monoclinic AgSeF5 (#9) was studied in r2SCAN, where its first-neighbor distance r(Se–F) equals 1.72 angstrom and its first-neighbor distance r(Ag–F) equals 2.43 angstrom.

Mobile holes (h⁺) in cubic TlBa2SbO6 (#225) was studied in r2SCAN + SOC (remark: The undoped crystal's own electrons and holes change the coefficient by 10 μV/K or more up to 10¹⁹ per cm³ at 300 K, up to 10²⁰ at 600 K and up to 10²¹ at 900 K, and the second set's often at heavier doping and lower temperature too. Those values, of which some even have their sign reversed, hang on the gap, and on giving electrons and holes the same relaxation time. r2SCAN usually makes a gap too narrow. HSE06 gives these bands a gap of 1.10 eV), where its peak τ-scaled power factor σS²/τ at room temperature equals 34 ×10¹⁰ W/(m K² s), its peak τ-scaled power factor σS²/τ at 600 K equals 60 ×10¹⁰ W/(m K² s) and its peak τ-scaled power factor σS²/τ at 900 K equals 64 ×10¹⁰ W/(m K² s).

Fe2TiO5 (Cmcm) (at 300 K) was studied in r2SCAN+U, where its third-order force as a percentage of the second-order force for classical thermal displacements equals 15, its percentage share of four-phonon interactions in the scattering of heat-conducting phonons equals 8 and its percentage contribution of tunneling to thermal conductivity equals 8.

Within r2SCAN, orthorhombic Ca2MnAs2 (#36) is found to have a root-mean-square displacement of Ca along one axis at 298 K of 0.106 angstrom, a root-mean-square displacement of Mn along one axis at 298 K of 0.098 angstrom and a root-mean-square displacement of As along one axis at 298 K of 0.095 angstrom.

Within r2SCAN, monoclinic Ba2CdWO6 (#12) is found to have a first-neighbor distance r(W–O) of 1.92 angstrom, a first-neighbor distance r(Cd–O) of 2.27 angstrom and a first-neighbor distance r(Ba–O) of 2.76 angstrom.

Within r2SCAN, kieserite-type ZnSeO4·H2O (remark: without LO-TO splitting) is found to have a highest Γ-point phonon frequency of 3294 cm⁻¹.

hexagonal ordered W0.5Mo0.5Te1.5Se0.5 (#187) was studied in r2SCAN+rVV10 and r2SCAN (remark: signs depend on the cell's orientation), where its piezoelectric coefficient d22 equals 1.0 pC/N.

Within r2SCAN, trigonal LaMgAuP2 (#156) is found to have a high-frequency dielectric constant ε∞ of 13.8, an ionic dielectric constant of 9.23, an index of refraction of 3.72, a n_max − n_min of 0.121, a R (below Eg) of 0.332 and an electronic polarizability of 21.1 Å³ per formula unit.

Mobile holes (h⁺) in hexagonal ErAgPb (#189) was studied in r2SCAN + SOC (remark: The undoped crystal's own electrons and holes change the coefficient by 10 μV/K or more up to 10²⁰ per cm³ at 300 K, up to 10²¹ at 600 K and up to 10²¹ at 900 K, and the second set's often at heavier doping and lower temperature too. Those values, of which some even have their sign reversed, hang on the overlap, and on giving electrons and holes the same relaxation time. r2SCAN can close a real gap. In the DFT code and without spin-orbit coupling, HSE06 gives these bands no gap), where its Seebeck coefficient (1e+18 cm⁻³ doping, 900 K) equals -4 uV/K, its Seebeck coefficient (1e+19 cm⁻³ doping, 900 K) equals -3 uV/K, its Seebeck coefficient (1e+20 cm⁻³ doping, 900 K) equals 2 uV/K and its Seebeck coefficient (1e+21 cm⁻³ doping, 900 K) equals 47 uV/K.

tetragonal Cu2HgSnS4 (#121) was studied in r2SCAN, where its average linear thermal expansion coefficient at room temperature equals 9.8 ppm/K, its mean αL (300–1000 K) equals 10.6 ppm/K, its full-QHA average linear expansion coefficient α at room temperature equals 10.3 ppm/K, its thermodynamic Gruneisen parameter (300 K) equals 1.14, its rate of pressure rise with temperature at constant volume at room temperature equals 2.0 MPa/K and its zero-point volume expansion equals 0.57 % of volume.

Within r2SCAN, Ca2Mg2As2O (I4/mmm) (at 600 K) is found to have a single-grain lattice thermal conductivity κl (a axis, 100 nm grain) of 3.7 W m-1 K-1, a single-grain lattice thermal conductivity κl (b axis, 100 nm grain) of 3.7 W m-1 K-1 and a κL along c in a single 100 nm grain of 1.8 W m-1 K-1.

Within r2SCAN, Nd2O2S (P-3m1) is found to have an αe of 1.67, a conduction-band polaron binding energy of 95 meV, a m*_pol (electron) of 0.89 m0, an αh of 2.46, a h⁺ polaron binding energy of 142 meV and a hole-polaron mass m_pol of 2.5 m0.

Within r2SCAN+U, trigonal Mg2MnF6 (#162) is found to have a first-neighbor distance r(Mg–F) of 1.98 angstrom and a first-neighbor distance r(Mn–F) of 2.15 angstrom.

Within r2SCAN, orthorhombic LiLa4CuO8 (#65) is found to have a vibrational Helmholtz free energy at 50 K of 54 meV per atom, a vibrational Helmholtz free energy at 100 K of 51 meV per atom, a vibrational Helmholtz free energy at 200 K of 39 meV per atom, a vibrational Helmholtz free energy at 298 K of 18 meV per atom, a vibrational Helmholtz free energy at 600 K of -84 meV per atom and a vibrational Helmholtz free energy at 1000 K of -277 meV per atom.

Within r2SCAN + SOC, mobile holes (h⁺) in cubic PbS2 (lead disulfide) (#205) (remark: The undoped crystal's own electrons and holes change the coefficient by 10 μV/K or more up to 10¹⁹ per cm³ at 900 K, and the second set's often at heavier doping and lower temperature too. Those values hang on the gap, and on giving electrons and holes the same relaxation time. r2SCAN usually makes a gap too narrow. HSE06 gives these bands a gap of 1.00 eV) is found to have a Seebeck coefficient (1e+18 cm⁻³ doping, 900 K) of 361 uV/K, a Seebeck coefficient (1e+19 cm⁻³ doping, 900 K) of 365 uV/K, a Seebeck coefficient (1e+20 cm⁻³ doping, 900 K) of 195 uV/K and a Seebeck coefficient (1e+21 cm⁻³ doping, 900 K) of 73 uV/K.

tetragonal BaTiN2 (#129) (at T = 300 K) was studied in r2SCAN, where its phononic part of the thermal conductivity for heat flow along the crystallographic a axis equals 10 W m-1 K-1, its κL,b equals 10 W m-1 K-1 and its LTC along the c-axis equals 7.0 W m-1 K-1.

cubic TiW (#227) was studied in r2SCAN, where its root-mean-square displacement of Ti along one axis at 298 K equals 0.075 angstrom and its root-mean-square displacement of W along one axis at 298 K equals 0.064 angstrom.

Within r2SCAN+rVV10, Sr6SeS5 (C2/m) (at 600 K) is found to have a cutoff frequency for 50% of the phonon heat transport of 53 cm⁻¹ and a cutoff frequency for 90% of the phonon heat transport of 116 cm⁻¹.

CeOs4P12 (Im-3) was studied in r2SCAN, where its first-neighbor distance r(P–P) equals 2.32 angstrom, its first-neighbor distance r(Os–P) equals 2.36 angstrom and its first-neighbor distance r(Ce–P) equals 3.10 angstrom.

Mobile holes (h⁺) in orthorhombic InBF4 (indium(I) tetrafluoroborate) (#31) was studied in r2SCAN + SOC, where its Seebeck coefficient (1e+18 cm⁻³ doping, 900 K) equals 838 uV/K, its Seebeck coefficient (1e+19 cm⁻³ doping, 900 K) equals 640 uV/K, its Seebeck coefficient (1e+20 cm⁻³ doping, 900 K) equals 442 uV/K and its Seebeck coefficient (1e+21 cm⁻³ doping, 900 K) equals 242 uV/K.

Within r2SCAN, tetragonal Sc2MgRh4In (#123) is found to have a bulk resistivity at room temperature of 7.7 micro-ohm cm.

Within PBEsol on HSE06 bands + SOC, mobile holes (h⁺) in chalcopyrite copper aluminium disulphide (#122) is found to have a drift mobility μa along a at room temperature of 46 cm² V⁻¹ s⁻¹ and a drift mobility along the c axis at room temperature of 79 cm² V⁻¹ s⁻¹.

Within r2SCAN + SOC, mobile holes (h⁺) in hexagonal Mg3(BO3)(OH)3 (#176) (remark: The holes are so heavy that they may hop rather than move in bands, which the calculation assumes) is found to have a peak τ-scaled power factor σS²/τ at room temperature of 6.5 ×10¹⁰ W/(m K² s), a peak τ-scaled power factor σS²/τ at 600 K of 7.5 ×10¹⁰ W/(m K² s) and a peak τ-scaled power factor σS²/τ at 900 K of 7.4 ×10¹⁰ W/(m K² s).

Within r2SCAN+rVV10, monoclinic InSbSe (#8) (at T = 300 K) is found to have a third-order force as a percentage of the second-order force for classical thermal displacements of 18, a percentage share of four-phonon interactions in the scattering of heat-conducting phonons of 16 and a percentage contribution of tunneling to thermal conductivity of 1.